DFT results

| Compound | System | Theory | Remark | Core-level Co 2p3/2 binding energy (from the Fermi level, calibrated to one measured line) [eV] |
|---|---|---|---|---|
| bare Co(0001) slab | surface Co atom (bonded to 9 Co, and to O of the adsorbate; level with the adsorbate-free surface's top heavy atom; one of 3 alike) beside reacted SOCl2 (split into S (on Co), O (on Co) and 2 × Cl (on Co)), coverage 1.19 per nm² | r2SCAN ΔSCF on r2SCAN+rVV10 geometries | its calibration, in a metal, may not carry over; other products may be lower; about the mean of a spin-split line | 778.50 |